| Crystal | Space group | Case | Functional | Remark | Result | observed |
|---|---|---|---|---|---|---|
| In4Ga2P3As3 | Cm | - | HSE06+D3(BJ) | - | computed lowest direct bandgap 1.026 eV | - |
| Pb2SSe | R-3m | - | SevenNet-0 (machine-learned potential) | - | polycrystalline shear modulus in the Voigt-Reuss-Hill approximation 21.04 GPa; isotropic Young's modulus in the Voigt–Reuss–Hill (VRH) scheme 54.72 GPa; C11 72.49 GPa; C12 27.19 GPa; C13 37.39 GPa; C33 61.78 GPa | - |
| AgInSSe | Cc | - | PBE | - | computed lowest direct bandgap 0.169 eV | - |
| intermetallic CaGa2 | P6/mmm | started as P6/mmm | LDA | - | volume 20.4 Å^3/atom | - |
| Ge3Si3N8 | R3 | -3% biaxial strain in the (0001) plane | PBEsol | - | length of lattice vector a 9.091 Å; unit-cell parameter c 5.848 Å; crystallographic density Dx 4.930 g/cc; average nearest-neighbor distance 1.741 Å; shortest N–neighbor distance in the first coordination shell 1.717 Å; maximum distance from N to its first-shell neighbors 1.838 Å | - |
| BiInSe2Te | - | two-dimensional (2D) nanosheet, -1% biaxial strain in its plane | PBEsol | doubtful | electron affinity (EA) 4.83 eV | - |
| rock salt ZnO | Fm-3m | +0.8% biaxial strain in the (001) plane | GLLB-SC | - | electron band mass 0.22 m₀ | unstrained ZnO (wurtzite, P63mc): electron mass 0.27 m_e |
| CaZnCl4 (calcium zinc chloride) | - | two-dimensional (2D) nanosheet | PBEsol | - | electron affinity (EA) 3.69 eV | - |
| intermetallic LuAu3Al7 | R-3c | +1% uniaxial strain along [11-20] | r²SCAN+rVV10 | - | computed bandgap 0.00 eV | - |
| CuI (copper iodide) | P3m1 | +2% biaxial strain in the (0001) plane | HSE03 | - | computed lowest direct bandgap 2.755 eV | unstrained CuI (γ, F-43m): band gap 3.1 eV (direct) |
| Y2HfZrO7 (yttrium hafnium zirconium oxide) | Cm | - | PBE | doubtful: it includes the strain energy of another functional's geometry | ΔHf -3.53 eV/atom | - |
| Sc2GaY2N5 (scandium gallium yttrium nitride) | I4/mmm | - | LAK | - | volume 12.9 Å^3/atom | - |
| Nd2ZnTiO6 (neodymium zinc titanium oxide) | P4/mmm | at 5 GPa | rigid-ion Morse (force field) | - | volume 11.9 Å^3/atom | - |
| Y3InN4 (yttrium indium nitride) | R-3m | - | LAK | doubtful: it includes the strain energy of another functional's geometry | ΔHf -1.38 eV/atom | - |
| SrMgSeTe | R3m | - | PBE | - | C13 27.78 GPa; C33 76.14 GPa; C44 24.57 GPa | - |
| Lu2Te3 (lutetium telluride) | R-3c | - | PBEsol | - | electron band mass 0.43 m₀ | - |